Simulation summary

lanthanum scandium carbide (LaSc3C3) in #161
functional: r2SCAN, on the structure from HSEsol
optical relative permittivity at the r²SCAN level: 17.76

CdInGeSb3 in #4
functional: r2SCAN, on the structure from r2SCANh
optical relative permittivity at the r²SCAN level: 13.66